When Ni3Sn2Sb2 (Cm) is calculated with DFT (LDA), the smallest first-neighbour distance of tin is 2.497 Å and the longest Sn–X distance (X = first-shell neighbor) is 2.940 Å.